Simulation summary

| formula | symmetry | system | theory | result |
|---|---|---|---|---|
| YMgNiBi$_{2}$ (01$\bar{1}$5) surface | No. 160 | spin-paired calculation | r2SCAN+rVV10 | E$_{surf}$ 0.96 J/m^2 |
| Zr2Ni2H5 | Amm2 | - | r²SCAN | bulk modulus B$_{0}$ 158 GPa |
| Y$_{2}$HfN$_{3}$ | No. 71 | He$_\text{i}$ center | r²SCAN | E$_{bind}$ (single He interstitial) -2.88 eV; ΔV$_{rel}$(He_i) 5.1 Å^3; change in the cell's net magnetic moment due to a single helium interstitial 0.00 μ_B |
| Mg$_{2}$CrVN$_{4}$ | No. 10 | - | r²SCAN | theoretical bandgap 0.00 eV |